Computed values

CdSnGe2Cl8 (P-1, #2) by r2SCAN+rVV10 shifted to the HSE06 gap → index of refraction at 39° to the a-axis for a wavelength of 589 nm 2.12, index of refraction at 589 nm for light polarized 41° from the c-axis 2.16, 589 nm refractive index along an indicatrix axis inclined at 39° to b 2.19
Hf2N2S (P63/mmc, #194) by r2SCAN shifted to the HSE06 gap → refractive index perpendicular to the c axis at 589 nm 2.86, nc(589 nm) 2.87
Ba4RhAsBr2 (P2/m, #10) by r2SCAN+rVV10 shifted to the HSE06 gap → refractive index n along [010] at λ = 589 nm 3.41, index of refraction at 589 nm for light polarized 30° from the c-axis 3.39, index of refraction at 11° to the a-axis for a wavelength of 589 nm 3.97
RbTl2ZnCl5 (I4/mcm) by r2SCAN+rVV10 shifted to the HSE06 gap → refractive index perpendicular to the c axis at 589 nm 2.00, nc(589 nm) 1.95
HfP2O7 (hafnium diphosphate) (P21/c, #14) by r2SCAN shifted to the HSE06 gap → refractive index n along [010] at λ = 589 nm 1.61, n(589 nm, E ⊥ ab) 1.61, index of refraction for a-polarized light (589 nm) 1.63
ScWF6 (R-3, #148) by r2SCAN+U shifted to the HSE06 gap → refractive index perpendicular to the c axis at 589 nm 1.60, nc(589 nm) 1.61
K3Sr2US6 (C2/m) by r2SCAN+rVV10 shifted to the HSE06 gap → n(589 nm, E ⊥ ab) 2.08, refractive index n along [010] at λ = 589 nm 2.14, index of refraction for a-polarized light (589 nm) 2.15
K2RuO3(OH)2 (P212121) by r2SCAN shifted to the HSE06 gap → index of refraction for a-polarized light (589 nm) 1.93, refractive index n along [010] at λ = 589 nm 1.91, nc(589 nm) 1.79
As2Te2S (P-1) by r2SCAN+rVV10 shifted to the HSE06 gap → index of refraction at 589 nm for light polarized 35° from the c-axis 3.67, index of refraction at 48° to the a-axis for a wavelength of 589 nm 4.10, 589 nm refractive index along an indicatrix axis inclined at 21° to b 4.55
Ba4B11O20F (Cmc21, #36) by r2SCAN shifted to the HSE06 gap → index of refraction for a-polarized light (589 nm) 1.63, refractive index n along [010] at λ = 589 nm 1.65, nc(589 nm) 1.63
CaPdScO4 (C2/c, #15) by r2SCAN shifted to the HSE06 gap → index of refraction at 589 nm for light polarized 6° from the c-axis 2.28, refractive index n along [010] at λ = 589 nm 2.37, refractive index at 589 nm nearly parallel to a* 3.58
V2P4S13 (P-1, #2) by r2SCAN+rVV10 shifted to the HSE06 gap → index of refraction at 52° to the a-axis for a wavelength of 589 nm 2.24, 589 nm refractive index along an indicatrix axis inclined at 42° to b 2.48, index of refraction at 589 nm for light polarized 36° from the c-axis 2.58